Simulation summary

Task: estimate the transition-state theory with Eckart tunneling on PW6B95-D3(BJ)//ωB97X-D3(BJ) result for the gas-phase reaction HfCpCl3 + SiH(OSiH3)3 → Hf(Si(OSiH3)3)Cl3 + CpH (second reactant: a molecular model of a hydride; surface modeled: silica) (remark: not checked against measurements; another of the model's groups binds in the highest saddle, which may lie too low).
Answer: log10 rate constant (cm3 molecule-1 s-1, 100 °C, high-P limit) -47.8, log10 rate constant (cm3 molecule-1 s-1, 200 °C, high-P limit) -41.3, log10 rate constant (cm3 molecule-1 s-1, 300 °C, high-P limit) -37.0 and log10 rate constant (cm3 molecule-1 s-1, 400 °C, high-P limit) -33.9

Q: What does scalar-relativistic r2SCAN give for an isolated system of one neutral beryllium atom and one neutral lanthanum atom (spin-polarized (unrestricted), lowest state found)?
A: The mean-square total spin ⟨S²⟩ at a distance of 0.125 Å is 0.75, the mean-square total spin ⟨S²⟩ at a distance of 0.15 Å is 0.75, the mean-square total spin ⟨S²⟩ at a distance of 0.2 Å is 0.75, the mean-square total spin ⟨S²⟩ at a distance of 0.25 Å is 0.75, the mean-square total spin ⟨S²⟩ at a distance of 0.3 Å is 0.75 and the mean-square total spin ⟨S²⟩ at a distance of 0.35 Å is 0.75.

Task: estimate the transition-state theory with Eckart tunneling on ωB97M-V//ωB97X-D3(BJ) result for the metathesis reaction InCl$_3$ + Si$_2$H$_6$ → InHCl$_2$ + SiH$_3$SiH$_2$Cl in the gas phase (remark: not checked against measurements).
Answer: log10 rate constant (cm3 molecule-1 s-1, 100 °C, high-P limit) -23.7, log10 rate constant (cm3 molecule-1 s-1, 200 °C, high-P limit) -21.7, log10 rate constant (cm3 molecule-1 s-1, 300 °C, high-P limit) -20.3 and log10 rate constant (cm3 molecule-1 s-1, 400 °C, high-P limit) -19.4

Task: estimate the CCSD(T)//ωB97X-D3(BJ) result for gaseous FeMe (name: methyliron) (remark: not checked against measurements; spin-contaminated).
Answer: IP_vert 7.04 eV, IP_ad 7.04 eV, VEA 0.84 eV, EA_ad 0.91 eV and anion VDE 0.98 eV

Q: What does scalar-relativistic r2SCAN give for an isolated system of one neutral zinc atom and one neutral tantalum atom (lowest electronic state identified)?
A: The excitation energy from the lowest to the next electron configuration found at 0.35 Å is 0.82 eV, the excitation energy from the lowest to the next electron configuration found at 0.5 Å is 0.64 eV, the excitation energy from the lowest to the next electron configuration found at 0.7 Å is 0.51 eV, the excitation energy from the lowest to the next electron configuration found at 0.8 Å is 0.47 eV, the excitation energy from the lowest to the next electron configuration found at 0.9 Å is 0.09 eV and the excitation energy from the lowest to the next electron configuration found at 1 Å is 0.25 eV.

Task: estimate the r2SCAN+rVV10 result for Ag6 cluster adsorbed on monolayer WSe$_2$ (non-reacted adsorption configuration) (remark: this method missed its lab check; the flat form isn't level).
Answer: energy of the heaped or upright form less the flat-lying form -0.23 eV

Task: estimate the r2SCAN+rVV10 result for a freestanding (001)-oriented antipolar Pbca Hf$_{0.5}$Zr$_{0.5}$O$_2$ thin film with a thickness of 6 cation layers (10.0 x 5.2 x 5.1 Å reference cell for hkl, interleaved Hf and Zr planes, top and bottom surfaces each with 2 H$_2$O adsorbed per 53 Å² cell) (remark: not checked against measurements; sensitive to the arrangement of H).
Answer: absolute vacuum-level difference between the two surfaces 0.00 eV and ionisation energy change ΔIE from the bare film (bulk band-edge reference, two-face average) -0.86 eV

Q: What does LAK on r2SCAN geometries give for an O atom (bonded to 2 Ga and 2 Zn at 1.93 to 2.19 Å) in amorphous phase of In-Ga-Zn-O with 2:1:3 cation stoichiometry (non-defective cell, melt-quench realization 2) (remark: such values missed their lab check; a learned potential made the glass)?
A: The ¹⁷O quadrupole coupling C_Q (eQV_zz/h) is 3.41 MHz.

Task: estimate the LAK on r2SCAN geometries result for a Ga atom (bonded to 5 O; 3.64 Å from the defect) at an O vacancy (charge 0; the missing O was bonded to 2 In, 1 Ga and 1 Zn; nearest metals Ga at 1.5 Å, Zn at 1.8 Å, In at 2.0 Å, In at 2.5 Å and Zn at 3.3 Å) in amorphous InGaZnO$_4$ quenched at 3 K/ps (remark: such values missed their lab check; a learned potential made the glass).
Answer: NQCC C_Q for Ga-71 13.4 MHz

Task: estimate the r2SCAN ΔSCF result for an O atom (of a hydroxyl; neighbours Ga at 1.88 Å (which has 4 O), Ga at 1.99 Å (5 O); H at 0.974 Å; 0.97 Å from the defect) at an O vacancy holding two H (charge +2; as one H on metal and a hydroxyl; the missing O was bonded to 3 Ga; nearest metals Ga at 1.8 Å, Ga at 1.9 Å, Ga at 2.2 Å, Ga at 3.4 Å and Ga at 3.7 Å) in a-GaZnO (Ga:Zn = 5:1) (remark: a learned potential made the glass; without the cell's charged background, about 0.2 eV higher per unit of positive charge).
Answer: O 1s core-level shift (CLS) from the mean O binding energy in the pristine film 1.66 eV

Q: What does DFT (r2SCAN) give for Mg-doped polar orthorhombic HfO$_2$ (Pca2₁) with Mg on 3.12% of cation sites and charge-compensating vacancies on 1.56% of O sites ((111) film, -3% biaxial strain, Hf$_{31}$MgO$_{63}$ SQS cell, single domain, axis 1 = long axis, axis 3 ∥ P (fluorite reference)) (remark: not checked against measurements)?
A: The elastic constant C$_{44}$ is 93 GPa, the elastic constant C$_{55}$ is 95 GPa and the elastic constant C$_{66}$ is 134 GPa.

Task: estimate the DFT (r2SCAN) result for polar orthorhombic (Pca21) Hf$_{0.5}$Zr$_{0.5}$O$_2$ with Ti on 6.25% of the cation sites ((001) film, -2% biaxial strain, Hf$_{15}$Zr$_{15}$Ti$_2$O$_{64}$ SQS cell, single domain, axis 1 = long axis, axis 3 ∥ P (fluorite reference)) (remark: not checked against measurements).
Answer: elastic constant C$_{11}$ 435 GPa, elastic constant C$_{22}$ 406 GPa, elastic constant C$_{33}$ 417 GPa, elastic constant C$_{23}$ 147 GPa, elastic constant C$_{13}$ 127 GPa and elastic constant C$_{12}$ 184 GPa

Q: What does transition-state theory on optB88-vdW//r2SCAN+rVV10 give for bis(cyclopentadienyl)dihydridomolybdenum adsorbed on a full inhibitor layer of acetylacetone (enol) (bound by Hacac → C5H7O2* + ½ H2; 2.7 per nm²) on bare W(110) surface (cell footprint 1.48 nm², gas pressure set to 10 Pa) (remark: not checked against measurements; with estimated vibrations)?
A: The log10 of the fractional coverage of physisorbed or chemisorbed intact molecules in equilibrium with the gas at 250 °C, not counting reactions is -7.4.

Task: estimate the r2SCAN with HSE06 band edges result for a Ni substitutional on Si (NiSi) in sinoite (disilicon dinitride oxide) (at the chemical-potential limit giving the lowest formation energy, Δμ(Ni) = -0.02 eV, Δμ(Si) = -1.69 eV (elemental references)) (remark: a lower state may be missing; the defect may not keep this charge in a larger cell; not checked against measurements).
Answer: defect formation energy ΔH$_D$,q (q = +2, E$_F$ = E$_V$) 5.38 eV

Task: estimate the HSE06 on r2SCAN geometries result for an O atom (bonded to 1 In and 2 Ga at 1.85 to 2.12 Å) in amorphous phase of In-Ga-Zn-O with 2:2:1 cation stoichiometry (non-defective cell, melt-quench realization 8) (remark: such values missed their lab check; a learned potential made the glass).
Answer: ¹⁷O quadrupole coupling C_Q (eQV_zz/h) 6.54 MHz

Task: estimate the PBEsol ΔSCF on r2SCAN+rVV10 geometries result for a surface F atom (bonded to Hf; 0.5 Å below the adsorbate-free surface's top heavy atom) beside intact adsorbed Mo(CO)6 on fluorinated monoclinic HfO2(-111), with 18.3 F per nm² (coverage 0.76 per nm²) (remark: its lab check passed, but had no case like this; the surface is metastable, as it has a lower form; a bond of the surface opens).
Answer: F 1s binding energy (referenced to the vacuum level of the adsorbate-free surface, calibrated to one measured line) 691.00 eV

Q: What does HISS give for an O vacancy with 2 N in place of 2 O beside it near the interface of amorphous Al$_2$O$_3$ on amorphous InGa$_3$Zn$_2$O$_8$ (0.7 angstroms inside the Al$_2$O$_3$ (amorphous) from interface 1) (remark: one site in one model; a lower structure may be missing; not checked against measurements)?
A: The ΔE$_{pass}$ vs. gas-phase N$_2$ and O$_2$ molecules, negative if exothermic, E$_F$ at the mid-gap of a-InGa$_3$Zn$_2$O$_8$ is 8.85 eV.

Q: What does PW6B95-D3(BJ)//ωB97X-D3(BJ) give for the protolytic ligand substitution of IrF$_6$(g) with CH$_3$CH(CH$_3$)OH(g) that produces Ir(CH$_3$CH(CH$_3$)O)F$_5$(g) and releases HF(g) (remark: the same calculation in ωB97M-V missed its lab check on activation energies; strong spin-orbit coupling is left out)?
A: The H(TS) − H(separated reactants) at 298 K on the quartet path is 81.0 kJ/mol.

Q: What does PBEsol ΔSCF on r2SCAN+rVV10 geometries give for a C atom (in C3H9Si; bonded to 3 H and Si; C-Si 1.85 Å; one of 2 alike) of the adsorbed product of the step SiMe3Cl → SiMe3* + Cl* on Al$_2$O$_3$(0001) (α phase, clean surface) (at a coverage of 0.73/nm²) (remark: not checked against measurements; the product may have lower forms)?
A: The ΔE$_B$(C 1s) relative to C bound to one Si and 3 H in gaseous (CH3)3SiCl is -1.76 eV.

Task: estimate the scalar-relativistic ωB97M-V result for an isolated system of one neutral fluorine atom and one neutral rhenium atom (lowest electronic state found, head-on collision, vs. center-of-mass energy) (remark: not checked against measurements).
Answer: r$_{min}$ at 300 eV 0.696 Å, r$_{min}$ at 1000 eV 0.4977 Å and r$_{min}$ at 3000 eV 0.3397 Å

Task: estimate the CCSD(T)//ωB97X-D3(BJ) result for the gas-phase dissociative ionization e⁻ + C2H3Cl → C2H3 + Cl⁺ + 2 e⁻ (parent molecule: chloroethylene).
Answer: thermochemical threshold E$_{th}$(0 K) 16.89 eV

Task: estimate the HSE06 on r2SCAN geometries result for a Ga atom (neighbours O at 1.80, 1.84, 1.84 and 1.85 Å; nearest metal Zn at 2.79 Å; 3.42 Å from the defect) at an O vacancy holding one H (charge 0; as H on metal; the missing O was bonded to 1 Ga and 3 Zn; nearest metals Zn at 1.7 Å, Zn at 2.0 Å, Ga at 2.2 Å, Zn at 2.7 Å and Ga at 3.3 Å) in a-GaZnO (Ga:Zn = 1:1) (remark: not checked against measurements; a learned potential made the glass; this method's Ga and In couplings were 30 to 70% too small in two measured radicals; the isotropic part lacks core polarization; this form is never the stable one in HSE06).
Answer: A$_{iso}$(⁶⁹Ga) -34.6 MHz, principal ⁶⁹Ga hyperfine coupling constant of smallest magnitude -33.9 MHz, ⁶⁹Ga hyperfine principal value (intermediate in magnitude) -34.2 MHz and largest-magnitude principal value of the ⁶⁹Ga hyperfine tensor -35.6 MHz

Q: What does PBE0-D3(BJ)//ωB97X-D3(BJ) give for the gas-phase dissociative electron attachment e⁻ + furan → C4H3O (SMILES [c]1ccoc1) + H⁻ (remark: not checked against measurements)?
A: The thermochemical threshold E$_{th}$(0 K) is 4.41 eV.

Q: What does DFT (r2SCAN) give for an O atom (bonded to 1 Ga and 3 Zn at 1.88 to 2.15 Å) in amorphous In-Ga-Zn oxide (In:Ga:Zn = 1:1:2) (defect-free, quenched sample 4) (remark: such values missed their lab check; a learned potential made the glass)?
A: The ¹⁷O quadrupole coupling C_Q (eQV_zz/h) is 2.62 MHz and the EFG tensor asymmetry is 0.18.